Computed values

V₅B₂C in I4/mcm, tetragonal / LDA / density of states within about 0.4 eV of the Fermi level 0.518 states/eV per atom
CsMnInCl₆ in P312, trigonal, (112̄0) facet, d_slab = 6.5 Å / optB88-vdW (remark: doubtful: it includes the strain energy of another functional's geometry) / surface energy 0.25 J/m2
Ir2NiCu2Al5 in Amm2, (010) surface, 4.2 Å film / HSE06 / computed band gap 0.00 eV
InGa₄P₂As₃ in I4̄m2, tetragonal, (100) facet, d_slab = 4.0 Å / HISS / ionization energy 5.93 eV
Rh₂WO₆ in P4₂/mnm, tetragonal, Cr dopant on a W site, 1 of 4 replaced / PBEsol+DMFT / largest lasting moment of a d shell in the paramagnet 2.605 μB / largest instantaneous moment of a d shell 2.883 μB
Cr₃C₂ in Cmcm, orthorhombic, N dopant on a C site (6-fold site), 1 of 12 replaced / r²SCAN / lattice constant a 2.803 Å / lattice constant b 9.172 Å / lattice constant c 6.837 Å / mean distance from the doped site to its 6 nearest neighbours 1.971 Å / change in volume per atom -0.291 %
Ti₅W in Cmmm, orthorhombic / r²SCAN-L / volume 17.0 Å³/atom
Nb₁₂Al₁₃Co in P2/m, monoclinic, distant dopant pair / BEEF-vdW (remark: doubtful: it includes the strain energy of another functional's geometry) / interaction energy of the pair (negative for attraction) 0.190 eV
Ba₂SrZn₂Ga₂ in R3̄m, rhombohedral, neutral vacancy on the Ba sublattice, calculated in a cell of 28 atoms / HSE06 / density of states within about 0.4 eV of the Fermi level 0.687 states/eV per atom
CrFeCo₂ in I4̄m2, tetragonal, (100) facet, d_slab = 3.5 Å / HSEsol / net magnetic moment 2.76 μB/atom
UAg2Tl2Se4 in C2/m, (010) surface, 6.3 Å film / PBEsol / mean distance to the nearest neighbour 2.664 Å / distance between the film's outermost nuclei 5.087 Å / shortest distance between two atoms 2.374 Å
La₄Ag₃Sn in I4/mmm, tetragonal, (100) facet, d_slab = 10.8 Å / r²SCAN+SOC / density of states within about 0.2 eV of the Fermi level 1.015 states/eV per atom
InGa₄As₅ in Cm, monoclinic, (010) facet, d_slab = 8.1 Å / HSE06 / computed smallest direct gap 1.841 eV; vs measured: Ga0.8In0.2As (alloy, F-43m): band gap = 1.13 eV (film, 300 K, direct; epitaxial single crystal on (100) GaAs, n = 1e17-1e18 cm-3, electroreflectance)
D022 VAl₃ / vdW-DF-cx / density of states within about 0.4 eV of the Fermi level 0.291 states/eV per atom
PdAuAl₄ in P4/mmm, tetragonal, (101) facet, d_slab = 13.7 Å / r²SCAN+D3(BJ)-ATM+SOC / work function 4.37 eV
LiMgLa₂Rh₂Si₄ in C222, orthorhombic / rev-vdW-DF2 / density of states within about 0.4 eV of the Fermi level 0.621 states/eV per atom